Computed values

non-crystalline HfO2 carrying 6.7 OH per nm² of surface, surface O atom (bonded to 3 Hf; 3.7 Å below the adsorbate-free surface's top heavy atom) beside intact adsorbed HCHO, surface coverage 0.84 nm⁻² by r²SCAN ΔSCF on r²SCAN+rVV10 geometries (remark: its lab check passed, but had no case like this; one small patch, and a learned potential made the glass; at best metastable, as a reacted form is lower; a bond of the surface opens) => core-level O 1s binding energy (from the vacuum level of the adsorbate-free surface, calibrated to one measured line) 534.40 eV, core-level O 1s binding-energy shift (relative to the substrate's own line) 0.05 eV, initial-state part of the O 1s shift (relative to the substrate's own line) 0.03 eV, final-state (screening) part of the O 1s shift (relative to the substrate's own line) 0.02 eV